First-principles data

According to HSE06-D3(BJ)//r2SCAN+rVV10, the etch step (*Si)2(*SiH)SiF + HF(g) → (*Si)2SiF2 + *SiH2 (HF breaking the Si-Si dimer bond; biaxially strained by -2%) on Si(100)-(2×1), with one H on each dimer atom (1.14 nm² cell) (remark: not checked against measurements) has an adsorption energy E_ads prior to reaction, with negative values for exothermic adsorption of -0.32 eV and a product energy with respect to the separated reactants of -1.31 eV.
According to r2SCAN+rVV10, the etch step (*O)2TiF2 + HCl(g) → (*O)TiClF2 + *OH (HCl breaking the Ti-O back bond; once the site has reacted with 1 HF; Ti in place of the reacting Si atom; the site also has a dative bond to *OH) on α-cristobalite SiO2(101) with 4.9 single silanols per nm² (1.63 nm² cell) (remark: not checked against measurements) has an adsorption energy ΔE_ads of the unreacted species (more negative = more strongly bound) of -0.33 eV and an energy of reaction (infinitely separated reactants to product) of -0.10 eV.